Calculated properties

ordered Mg0.5Zn1.5LaAl2 (No. 115)
functional: r²SCAN
electrical resistivity at 300 K: 21 micro-ohm cm

Ti2Rh6B (No. 225)
functional: GGA-PBEsol
electrical resistivity at 300 K: 16 micro-ohm cm

TiAg5 (No. 189), lattice parameters set to ScAg5 values
functional: GGA-PBEsol
electrical resistivity at 300 K: 28 micro-ohm cm

TaNiB4 (Cmmm)
functional: GGA-PBEsol
electrical resistivity at 300 K: 49 micro-ohm cm